First-principles data

Compound	Space group	System	Method	Calculated band gap [eV]
IrLaGe	-	(001) film, ~10 Å thick, indexed on the ordered crystal's axes, outermost La replaced by Y	HSE06	0.00
Sc2TaNbO8	I-4	-	HSE06	4.98